{"formula": "ZnCu5", "sg": "Cmmm, #65", "xc": "DFT (r2SCAN)", "width of the energy range where the principal components of Re ε differ in sign [eV]": 0.00, "mean ε2 over 800–2500 nm (interband only, no Drude term)": 6.1}